DFT results

beta-Ga2O3 [C2/m], Te on O's site, on the O site with 3 Ga neighbours at a mean 1.91 Å, net spin 0 μB at charge +4 and 1 μB at charge +3; HSE06 (remark: the same atoms are lower as another defect; a lower electronic state was found; one charge is never the lowest (negative U); one vibration describes it poorly; from an extrapolated curve; such values missed their lab check); electron–phonon coupling strength (Huang–Rhys factor) in charge state +3, from the geometry of charge state +4 53
monoclinic HfO2 [P2_1/c], fluorine–hydrogen complex (F_O–H_i), on the O site with 3 Hf neighbours at a mean 2.08 Å, net spin 1 μB at charge +1 and 0 μB at charge 0, in a metastable form at charge +1; HSE06 (remark: one charge is never the lowest (negative U); one vibration describes it poorly; such values missed their lab check); electron–phonon coupling strength (Huang–Rhys factor) in charge state +1, from the geometry of charge state 0 47; accepting-mode phonon energy ħΩ for charge state +1, along the +1/0 configuration coordinate 32 meV; electron–phonon coupling strength (Huang–Rhys factor) in charge state 0, from the geometry of charge state +1 46; accepting-mode phonon energy ħΩ for charge state 0, along the +1/0 configuration coordinate 47 meV; 0 K emission peak width (FWHM) for capture of a CBM electron by the +1 charge state 0.65 eV
Si-I, beryllium at an interstitial site, net spin 0 μB at charge +2 and 1 μB at charge +1; HSE06 (remark: one vibration describes it poorly; such values missed their lab check); electron–phonon coupling strength (Huang–Rhys factor) in charge state +2, from the geometry of charge state +1 4.6; accepting-mode phonon energy ħΩ for charge state +2, along the +2/+1 configuration coordinate 27 meV; electron–phonon coupling strength (Huang–Rhys factor) in charge state +1, from the geometry of charge state +2 1.6; accepting-mode phonon energy ħΩ for charge state +1, along the +2/+1 configuration coordinate 20 meV; emission FWHM at 0 K for hole capture in charge state +1 0.02 eV
β-Si3N4, silicon vacancy, net spin 0 μB at charge -2 and 1 μB at charge -3; HSE06 (remark: a lower electronic state was found; one vibration describes it poorly; such values missed their lab check); electron–phonon coupling strength (Huang–Rhys factor) in charge state -2, from the geometry of charge state -3 24; accepting-mode phonon energy ħΩ for charge state -2, along the -2/-3 configuration coordinate 94 meV; electron–phonon coupling strength (Huang–Rhys factor) in charge state -3, from the geometry of charge state -2 87; accepting-mode phonon energy ħΩ for charge state -3, along the -2/-3 configuration coordinate 33 meV
w-AlN, nitrogen on the aluminum site, net spin 1 μB at charge -1 and 2 μB at charge -2; HSE06 (remark: one vibration describes it poorly; from an extrapolated curve; such values missed their lab check); electron–phonon coupling strength (Huang–Rhys factor) in charge state -2, from the geometry of charge state -1 110
α-quartz SiO2 [P3_221], oxygen-site phosphorus, net spin 1 μB at charge +4 and 0 μB at charge +3, in a metastable form at charge +4; HSE06 (remark: it has rearranged away from the named sites; one charge is never the lowest (negative U); an unsure charge correction; one vibration describes it poorly; such values missed their lab check); electron–phonon coupling strength (Huang–Rhys factor) in charge state +4, from the geometry of charge state +3 44; accepting-mode phonon energy ħΩ for charge state +4, along the +4/+3 configuration coordinate 44 meV; electron–phonon coupling strength (Huang–Rhys factor) in charge state +3, from the geometry of charge state +4 78; accepting-mode phonon energy ħΩ for charge state +3, along the +4/+3 configuration coordinate 33 meV; 0 K emission peak width (FWHM) for capture of a CBM electron by the +4 charge state 0.48 eV
InGaZnO4 [P2/m], P on O's site, with its cations ordered, on the O site with 2 Ga + 2 Zn neighbours at a mean 2.03 Å, net spin 0 μB at charge +1 and 1 μB at charge 0, in a metastable form at charge +1; r2SCAN (remark: one charge is never the lowest (negative U); one vibration describes it poorly; from an extrapolated curve; such values missed their lab check); electron–phonon coupling strength (Huang–Rhys factor) in charge state 0, from the geometry of charge state +1 110
wurtzite GaN, rhodium at an interstitial site, net spin 2 μB at charge +1 and 1 μB at charge 0; HSE06 (remark: one vibration describes it poorly; such values missed their lab check); electron–phonon coupling strength (Huang–Rhys factor) in charge state +1, from the geometry of charge state 0 33; accepting-mode phonon energy ħΩ for charge state +1, along the +1/0 configuration coordinate 22 meV; electron–phonon coupling strength (Huang–Rhys factor) in charge state 0, from the geometry of charge state +1 87; accepting-mode phonon energy ħΩ for charge state 0, along the +1/0 configuration coordinate 19 meV; emission FWHM at 0 K for hole capture in charge state 0 0.30 eV
B1 MgO, oxygen-site phosphorus, net spin 0 μB at charge +5 and 1 μB at charge +4; DD-r2SCAN (remark: it has rearranged away from the named sites; one charge is never the lowest (negative U); an unsure charge correction; one vibration describes it poorly; such values missed their lab check); electron–phonon coupling strength (Huang–Rhys factor) in charge state +5, from the geometry of charge state +4 53; accepting-mode phonon energy ħΩ for charge state +5, along the +5/+4 configuration coordinate 65 meV; electron–phonon coupling strength (Huang–Rhys factor) in charge state +4, from the geometry of charge state +5 65; accepting-mode phonon energy ħΩ for charge state +4, along the +5/+4 configuration coordinate 30 meV
HfZrO4 [Pc], Cu on Hf's site, net spin 3 μB at charge +2 and 4 μB at charge +1, in a metastable form at charge +1; r2SCAN (remark: the same atoms are lower as another defect; one charge is never the lowest (negative U); a lower electronic state was found; one charge would lose its carrier to a band; one vibration describes it poorly; from an extrapolated curve; such values missed their lab check); electron–phonon coupling strength (Huang–Rhys factor) in charge state +2, from the geometry of charge state +1 14
HfSiO4 [I4_1/amd], hydrogen at an interstitial site, net spin 0 μB at charge +1 and 1 μB at charge 0; r2SCAN (remark: one charge is never the lowest (negative U); one vibration describes it poorly; from an extrapolated curve; such values missed their lab check); electron–phonon coupling strength (Huang–Rhys factor) in charge state 0, from the geometry of charge state +1 69
4H-SiC [P63mc], interstitial Ag, net spin 0 μB at charge +1 and 1 μB at charge 0; DD-r2SCAN (remark: one charge is never the lowest (negative U); one vibration describes it poorly; such values missed their lab check); electron–phonon coupling strength (Huang–Rhys factor) in charge state +1, from the geometry of charge state 0 32; accepting-mode phonon energy ħΩ for charge state +1, along the +1/0 configuration coordinate 27 meV; accepting-mode phonon energy ħΩ for charge state 0, along the +1/0 configuration coordinate 22 meV; emission FWHM at 0 K for hole capture in charge state 0 0.29 eV
zinc-blende SiGe [F-43m], Y on Si's site, an ordered alloy, net spin 0 μB at charge +1 and 1 μB at charge 0; HISS (remark: one vibration describes it poorly; from an extrapolated curve; such values missed their lab check); electron–phonon coupling strength (Huang–Rhys factor) in charge state +1, from the geometry of charge state 0 47
alpha-Al2O3, aluminum-site osmium, net spin 1 μB at charge -2 and 0 μB at charge -3; r2SCAN (remark: one charge is never the lowest (negative U); one vibration describes it poorly; from an extrapolated curve; such values missed their lab check); electron–phonon coupling strength (Huang–Rhys factor) in charge state -3, from the geometry of charge state -2 57
monoclinic ZrO2 [P2_1/c], zirconium-site lithium, net spin 0 μB at charge -1 and 1 μB at charge -2; HISS (remark: one charge is never the lowest (negative U); one vibration describes it poorly; from an extrapolated curve; such values missed their lab check); electron–phonon coupling strength (Huang–Rhys factor) in charge state -1, from the geometry of charge state -2 36; electron–phonon coupling strength (Huang–Rhys factor) in charge state -2, from the geometry of charge state -1 110
3C-GaP, phosphorus-site oxygen, net spin 1 μB at charge 0 and 0 μB at charge -1; HSE06 (remark: one vibration describes it poorly; such values missed their lab check); electron–phonon coupling strength (Huang–Rhys factor) in charge state 0, from the geometry of charge state -1 74; accepting-mode phonon energy ħΩ for charge state 0, along the 0/-1 configuration coordinate 14 meV; electron–phonon coupling strength (Huang–Rhys factor) in charge state -1, from the geometry of charge state 0 26; accepting-mode phonon energy ħΩ for charge state -1, along the 0/-1 configuration coordinate 17 meV; emission FWHM at 0 K for hole capture in charge state -1 0.22 eV
hexagonal La2O3 [P-3m1], Zn on La's site, net spin 0 μB at charge -1 and 1 μB at charge -2; HSE06 (remark: one charge is never the lowest (negative U); one vibration describes it poorly; from an extrapolated curve; such values missed their lab check); electron–phonon coupling strength (Huang–Rhys factor) in charge state -2, from the geometry of charge state -1 61
wurtzite ZnO [P6_3mc], vacancy–hydrogen complex (V_O–H_i), net spin 0 μB at charge +3 and 1 μB at charge +2, in a metastable form at charge +3; HSE06 (remark: one charge is never the lowest (negative U); the pair isn't bound at some charges; one vibration describes it poorly; such values missed their lab check); electron–phonon coupling strength (Huang–Rhys factor) in charge state +3, from the geometry of charge state +2 82; accepting-mode phonon energy ħΩ for charge state +3, along the +3/+2 configuration coordinate 13 meV; accepting-mode phonon energy ħΩ for charge state +2, along the +3/+2 configuration coordinate 16 meV